DFT results

| formula | space group | case | method | result |
|---|---|---|---|---|
| AlB2-type Zn2Sc | - | -1% isotropic strain within the (0001) plane | DFT-PBEsol | lowest optical phonon at the zone centre (negative if imaginary) 115.2 cm⁻¹ |
| orthorhombic Ni2Ti | Cmcm | uniaxial strain ∥ [010]: +1% | DFT-r2SCAN | lowest optical phonon at the zone centre (negative if imaginary) 121.4 cm⁻¹ |
| hexagonal BiSeI (bismuth selenide iodide) | P63mc | - | HSE06+D3 | lowest optical phonon at the zone centre (negative if imaginary) 15.96 cm⁻¹ |
| tetragonal Nb4Zr3HfN4 | I4mm | - | DFT-PBEsol | lowest optical phonon at the zone centre (negative if imaginary) 123.3 cm⁻¹ |
| orthorhombic Ag2AsOF5 | Imm2 | - | DFT-PBEsol | lowest optical phonon at the zone centre (negative if imaginary) -36.10 cm⁻¹; mean electronic relative permittivity 2.586; long-wavelength refractive index (mean over directions) 1.608 |
| PCl3 | P-1 | - | r2SCAN+D3(BJ) | lowest optical phonon at the zone centre (negative if imaginary) 31.60 cm⁻¹ |
| tetragonal La4Ca2Ge2ON | I4/mmm | - | PET-OMat-S (machine-learned potential) | lowest optical phonon at the zone centre (negative if imaginary) -26.75 cm⁻¹ |
| La2PtAl3 | R-3m | at 2 GPa | DFT-r2SCAN | lowest optical phonon at the zone centre (negative if imaginary) 86.90 cm⁻¹ |